DFT results

VSi2 in P6222, B trapped at a vacancy of Si, B next to 5 Si and 5 V | RPBE on rescaled r2SCAN geometries (remark: not checked against measurements) | vacancy trapping energy of interstitial boron neglecting zero-point energy (positive when trapping is favorable) 2.11 eV | zero-point-corrected vacancy binding energy E$_{bind}$ of interstitial B (ZPE from r2SCAN, positive when binding is favorable) 2.18 eV
Mo$_{3}$Al in Pm$\bar{3}$n, V_Al–B complex, boron with 12 Mo in its first coordination shell | RPBE on rescaled r2SCAN geometries (remark: not checked against measurements) | vacancy trapping energy of interstitial boron neglecting zero-point energy (positive when trapping is favorable) 4.05 eV | zero-point-corrected vacancy binding energy E$_{bind}$ of interstitial B (ZPE from r2SCAN, positive when binding is favorable) 4.12 eV
AuAl$_{2}$ in Fm$\bar{3}$m, V_Au–B complex, boron with 8 Al in its first coordination shell | RPBE on rescaled r2SCAN geometries (remark: not checked against measurements; the lowest interstitial has a host atom off its site, which may take a high barrier to reach) | vacancy trapping energy of interstitial boron neglecting zero-point energy (positive when trapping is favorable) 3.32 eV | zero-point-corrected vacancy binding energy E$_{bind}$ of interstitial B (ZPE from r2SCAN, positive when binding is favorable) 3.32 eV